DFT results

formula	space group	case	functional	calculated E_gap [eV]	expt.
PbO	P4/nmm	on the lattice of SnO	LDA	0.4	unstrained PbO (litharge (α, tetragonal), P4/nmm): band gap 1.9 eV